Compound  System  Theory  Remark  Result
amorphous InGaZnO_x (In/Ga/Zn molar ratio 2/1/3)  O atom (bonded to 2 In, 1 Ga and 1 Zn; 3.70 Å from the defect) at an O vacancy (charge 0; the missing O was bonded to 3 In and 1 Zn; nearest metals In at 1.7 Å, Zn at 1.9 Å, In at 2.5 Å, In at 2.6 Å and In at 3.2 Å)  DFT-r2SCAN  such values missed their lab check; a learned potential made the glass; includes a lasting rearrangement of the glass  C_Q(¹⁷O) -2.92 MHz; EFG tensor asymmetry 0.42
water-mediated scission of the Si–O bond in the silicon model cluster SiH(SiH3)2–OH in the aqueous phase  associative pathway in pure water, 3 extra explicit H2O  LC-ωPBE-D3(BJ)/SMD//B3LYP-D4  this method missed its lab check; the change with temperature is unreliable  log10 k (Eyring, per bond, k in s⁻¹, 80 °C, pure water) -3.0; log10 k (Eyring, per bond, k in s⁻¹, 160 °C, pure water) -1.8